Simulation summary

[a mean-field microkinetic model on r²SCAN+rVV10//rev-vdW-DF2 (worse than guessing on published processes)] thermal ALD of RuAl on Al-terminated RuAl(100) from Ru(dmbd)(CO)3, then Al(N(CH3)2)3, then H2, doses: 10 Pa for 2 s then 100 Pa for 10 s then 100 Pa for 10 s, with 5 s purges, dmbd: 2,3-dimethylbutadiene (remark: this model missed its lab check; growth from the precursor alone may be false; the model has no sink for the precursor's carbon, so any that stays limits growth; no growth of RuAl, with solid Al2O3 favoured; that may be false, as this functional puts deposition too far uphill; not yet steady): net growth per cycle (GPC) of Al at 300 °C = 0.00 atoms/nm², net growth per cycle (GPC) of Ru at 300 °C = 0.00 atoms/nm²
[a mean-field microkinetic model on optB88-vdW//rev-vdW-DF2 (worse than guessing on published processes)] Ni(PF3)4/purge/AlH3(N(CH3)3)/purge sequence for thermal NiAl ALD on Al/Ni-terminated NiAl(110), doses: 10 Pa for 2 s then 100 Pa for 10 s, with 5 s purges (remark: this model missed its lab check; the cycles deposit an excess of the co-reactant's metal; the co-reactant alone keeps depositing its own metal): net growth per cycle (GPC) of Al at 100 °C = 1e+06 atoms/nm², net growth per cycle (GPC) of Ni at 100 °C = 0.00 atoms/nm², net growth per cycle (GPC) of Al at 200 °C = 1.3e+07 atoms/nm², net growth per cycle (GPC) of Ni at 200 °C = 0.00 atoms/nm², net growth per cycle (GPC) of Al at 300 °C = 1.2e+07 atoms/nm², net growth per cycle (GPC) of Ni at 300 °C = 0.00 atoms/nm²